DFT results

Formula & Space group & Method & Result \\
\hline
CsPdF$_{3}$ & Pm$\bar{3}$m, cubic & HSE06 hybrid DFT & calculated bandgap 3.63 eV \\
Ni$_{6}$CuAl & P4/mmm, tetragonal & r2SCAN meta-GGA & D(E$_{F}$) 0.68 per eV per atom \\
Fe2RuI8 & C2/m & r²SCAN+U+rVV10 & Fe-site μ$_{spin}$ magnitude (incl. SOC) 3.68 Bohr magnetons; Ru-site μ$_{spin}$ magnitude (incl. SOC) 0.48 Bohr magnetons \\
SrAg4P2 & R-3m & r2SCAN meta-GGA & shortest Ag–P bond length 2.61 Å; shortest Sr–P bond length 3.20 Å \\